Calculated properties

ordered AlTe0.5Se0.5, atomically thin sheet
functional: PBE+D3(BJ)
remark: doubtful
ionization potential: 5.2 eV

ZrS2, atomically thin sheet
functional: HSE06@PBE
ionization potential: 6.9 eV

Bi2SeTe2, atomically thin sheet
functional: SCAN
remark: doubtful
ionization potential: 6.1 eV

WSSe, atomically thin sheet
functional: MS2
ionization potential: 5.5 eV

SnS, atomically thin sheet, -0.75% biaxial strain in its plane
functional: BLYP
ionization potential: 4.1 eV

In2SeS, sheet
functional: LDA
remark: doubtful
ionization potential: 6.5 eV

GeSb2SeTe3, atomically thin sheet
functional: PW91
remark: doubtful
ionization potential: 5.2 eV

SbP, atomically thin sheet
functional: PBE
ionization potential: 3.9 eV